Q: What does hybrid DFT (HSE06) give for rutile GeO₂ (P4₂/mnm)?
A: The calculated lowest direct band-gap energy E_dir is 3.849 eV.
In experiments on GeO2 (P42/mnm), the band gap is 4.68 eV (rutile).

Task: estimate the PET-OMAD-S (machine-learned potential) result for ZnHg₂PbS₄ (I-42m).
Answer: second-order elastic constant C44 11.82 GPa, Voigt-Reuss-Hill Poisson ratio ν_VRH 0.449, longitudinal acoustic velocity (polycrystalline average) 3.041 km/s, transverse wave speed cT in a polycrystalline solid 0.925 km/s and θD^el 106.7 K

Task: estimate the SOGGA result for CrMn2Ga (Fm-3m) (+1.2% biaxial strain in the (001) plane) (remark: doubtful).
Answer: magnetic moment per atom 0.26 μB per atom

Q: What does DFT (PBEsol) give for ScAgTe2 (P3m1)?
A: The V/N is 28.1 Å³/atom.

Task: estimate the SevenNet-0 (machine-learned potential) result for Au2ScBO4 (I-4).
Answer: enthalpy of formation -1.55 eV/atom

Q: What does DFT (r2SCAN) give for 2H-CuScO₂ (at 5 GPa) (remark: without LO-TO splitting)?
A: The highest Γ-point phonon frequency is 778 cm^-1.

Task: estimate the DFT (PBEsol) result for Au3TaSSe3 (R3m).
Answer: CBM effective mass 0.18 mₑ

Task: estimate the PET-OMat-S (machine-learned potential) result for Bi₃Hf₂Cu (P-4m2).
Answer: bulk elastic modulus 80 GPa